- AlB2P3 (space group No. 9): r2SCAN ρ 2.73 g cm⁻³, energy above the convex hull of competing phases 197 meV atom⁻¹, E_coh 4.73 eV atom⁻¹
- Ni-Pt-Ga compound Ni3Pt2Ga10 (space group No. 139): r2SCAN ρ 8.82 g cm⁻³, energy above the convex hull of competing phases 22 meV atom⁻¹, E_coh 4.03 eV atom⁻¹, density of states at the Fermi energy 0.35 per eV per atom
- sodium yttrium tungsten oxide (NaY5W12O32) (space group No. 6): r2SCAN ρ 8.46 g cm⁻³, E_coh 6.72 eV atom⁻¹
- Ir2Mo3O12 (space group R-3c): r2SCAN ρ 4.85 g cm⁻³, energy above the convex hull of competing phases 51 meV atom⁻¹, E_coh 5.50 eV atom⁻¹
- silver copper oxide (AgCuO2) (space group No. 12): r²SCAN+U+rVV10 ρ 7.32 g cm⁻³, energy above the convex hull of competing phases 47 meV atom⁻¹, density of states at the Fermi energy 0.13 per eV per atom
- Y2AlSi (space group P21/m): r2SCAN ρ 4.11 g cm⁻³, energy above the convex hull of competing phases 5 meV atom⁻¹, E_coh 4.86 eV atom⁻¹, density of states at the Fermi energy 0.35 per eV per atom
- TbNiGe (space group Pnma): r2SCAN ρ 9.09 g cm⁻³, energy above the convex hull of competing phases -34 meV atom⁻¹, density of states at the Fermi energy 0.59 per eV per atom
- Ta-Fe-Ru compound Ta3Fe2Ru2 (space group No. 139): r2SCAN ρ 13.75 g cm⁻³, energy above the convex hull of competing phases 40 meV atom⁻¹, E_coh 6.78 eV atom⁻¹, density of states at the Fermi energy 0.66 per eV per atom
- TlScGeS4 (space group P21): r2SCAN ρ 4.44 g cm⁻³, energy above the convex hull of competing phases 50 meV atom⁻¹, E_coh 4.17 eV atom⁻¹
- SrThSc2PtGeN (space group P4/nmm): r2SCAN ρ 7.58 g cm⁻³, energy above the convex hull of competing phases 16 meV atom⁻¹, E_coh 5.61 eV atom⁻¹, density of states at the Fermi energy 0.37 per eV per atom
- ε-bismuth oxide: PBEsol ρ 8.79 g cm⁻³, energy above the convex hull of competing phases 28 meV atom⁻¹; vs expt.: Bi2O3 (α, P21/c): density = 9.2 g/cm³ (directly measured density)
- Zn7Ge(SH)12F4 (space group C2): r2SCAN ρ 2.58 g cm⁻³, energy above the convex hull of competing phases 63 meV atom⁻¹, E_coh 3.02 eV atom⁻¹
- Zn2PbSi6As8 (space group No. 212): r2SCAN ρ 4.59 g cm⁻³, energy above the convex hull of competing phases 24 meV atom⁻¹, E_coh 3.50 eV atom⁻¹
- CdInAsS (space group R3m): r²SCAN+rVV10 ρ 5.20 g cm⁻³, energy above the convex hull of competing phases 20 meV atom⁻¹, E_coh 3.08 eV atom⁻¹
- barium indium arsenide (Ba3InAs3) (space group No. 62): r²SCAN+rVV10 ρ 5.36 g cm⁻³, energy above the convex hull of competing phases -36 meV atom⁻¹, E_coh 3.88 eV atom⁻¹
- lanthanum aluminum silicide (LaAlSi) (space group No. 187): r2SCAN ρ 4.64 g cm⁻³, E_coh 4.80 eV atom⁻¹, density of states at the Fermi energy 0.227 per eV per atom
- Pt4AlGe2Si (space group No. 4): r2SCAN ρ 12.87 g cm⁻³, energy above the convex hull of competing phases 3 meV atom⁻¹, E_coh 5.54 eV atom⁻¹, density of states at the Fermi energy 0.21 per eV per atom
- RbSbTe2 (space group No. 166): r²SCAN+rVV10 ρ 5.21 g cm⁻³, energy above the convex hull of competing phases -4 meV atom⁻¹, E_coh 2.76 eV atom⁻¹
- cobalt niobium oxide (CoNbO4) (space group No. 13): r2SCAN ρ 5.99 g cm⁻³, energy above the convex hull of competing phases 54 meV atom⁻¹, E_coh 5.94 eV atom⁻¹
- rhombohedral Bi2Te3 (space group R-3m): r2SCAN ρ 7.28 g cm⁻³, E_coh 2.55 eV atom⁻¹; vs expt.: density = 7.642 g/cm³ (tellurobismuthite), cohesive energy = 2.34 eV per atom (heats of formation)
- Be2GeSiN4 (space group Pc): r2SCAN ρ 4.14 g cm⁻³, energy above the convex hull of competing phases 3 meV atom⁻¹, E_coh 5.49 eV atom⁻¹
- Y-Ir-Sn compound Y5IrSn3 (space group No. 193): r2SCAN ρ 6.83 g cm⁻³, energy above the convex hull of competing phases 11 meV atom⁻¹, E_coh 5.04 eV atom⁻¹, density of states at the Fermi energy 0.30 per eV per atom
- CdIn4As4Te (space group No. 12): r²SCAN+rVV10 ρ 5.71 g cm⁻³, E_coh 2.96 eV atom⁻¹, density of states at the Fermi energy 0.129 per eV per atom
- potassium nickel arsenide (K2NiAs2) (space group No. 63): r2SCAN ρ 3.74 g cm⁻³, E_coh 2.77 eV atom⁻¹, density of states at the Fermi energy 0.428 per eV per atom